Calculations on YSc3CNS2 (C2/m) with r2SCAN meta-GGA yield a mean bond length at the Y site for 6-fold coordination of 2.515 Å and a mean bond length at the Sc site for 6-fold coordination of 2.516 Å. With HSE06 hybrid DFT, we obtain for In2Lu3N10Sc4Y (C2, no. 5) a mean bond length at the Y site for 6-fold coordination of 2.377 Å and a mean bond length at the Lu site for 6-fold coordination of 2.341 Å. With GGA-PBEsol, we obtain for yttrium zirconate (C2/m, no. 12) a mean bond length at the Y site for 6-fold coordination of 2.274 Å. Calculations on Bi4LaSbY4 (Immm, no. 71) with r2SCAN meta-GGA yield a mean bond length at the Y site for 6-fold coordination of 3.173 Å. Calculations on Bi4La3SbY2 (Imm2, no. 44) with r2SCAN meta-GGA yield a mean bond length at the Y site for 6-fold coordination of 3.224 Å. Calculations on La4O12Sc3Y (P-1, no. 2) with GGA-PBEsol yield a mean bond length at the Y site for 6-fold coordination of 2.214 Å. Calculations on Y5SiTe5 (C2/m) with r2SCAN meta-GGA yield a mean bond length at the Y site for 6-fold coordination of 3.056 Å. Calculations on BiGeTe2Y4 (P2/m, no. 10) with r2SCAN meta-GGA yield a mean bond length at the Y site for 6-fold coordination of 3.083 Å. Calculations on Y5S6 (C2/m) with r2SCAN meta-GGA yield a mean bond length at the Y site for 6-fold coordination of 2.755 Å. Calculations on Bi3Mo4N12Y (C2, no. 5) with r2SCAN meta-GGA yield a mean bond length at the Y site for 6-fold coordination of 2.396 Å and a mean bond length at the Bi site for 6-fold coordination of 2.565 Å. With GGA-PBEsol, we obtain for O12Ru2Y5 (C2/m, no. 12) a mean bond length at the Y site for 6-fold coordination of 2.299 Å. Calculations on Y5ScSiSe3S2 (Cm) with r2SCAN meta-GGA yield a mean bond length at the Y site for 6-fold coordination of 2.846 Å and a mean bond length at the Sc site for 6-fold coordination of 2.782 Å. Calculations on La4O12ScY3 (P-1, no. 2) with GGA-PBEsol yield a mean bond length at the Y site for 6-fold coordination of 2.240 Å. With r2SCAN meta-GGA, we obtain for In3LaSe6Y2 (C2/m, no. 12) a mean bond length at the Y site for 6-fold coordination of 2.888 Å and a mean bond length at the La site for 6-fold coordination of 3.005 Å.